DFT results

rev-vdW-DF2 gives Ru(cyclo[CH$_2$CHCHCHCHCH]) on O-precovered Ru(10-15), O coverage 13.3 nm⁻² (in-plane cell area 1.35 nm²) (remark: the search may have missed a lower arrangement of the layer) a net Bader charge on the adsorbate of 1.23 e, a work function change on adsorption of -1.54 eV and a highest harmonic wavenumber of the adsorbate of 3107 cm-1.